Simulation summary

non-crystalline InGaZnO4 formed by cooling at 3 kelvin per picosecond, 13 O atoms (those within 4 Å of the defect) at interstitial H (charge -1; as H on metal; nearest metals Zn at 1.7 Å, Ga at 1.8 Å, Ga at 3.0 Å, Zn at 3.3 Å and Ga at 3.3 Å) by DFT (r2SCAN) (remark: not checked against measurements; a learned potential made the glass; usually not the lowest form at this charge; includes a lasting rearrangement of the glass; without the cell's charged background, about 0.2 eV higher per unit of positive charge) → site-averaged initial-state O 1s CLBE shift relative to the same sites without the defect -0.16 eV